Computed values

Mg on the Ti site at the (113) twin boundary in C54 TiSi<sub>2</sub>, substituting for Ti 2.0 Å from the boundary plane, one solute atom per 0.72 nm², with a the shortest axis and c the longest
functional: r²SCAN
remark: not checked against measurements
segregation energy from substitutional solution in the TiSi<sub>2</sub> bulk (negative when the solute is bound): -0.51 eV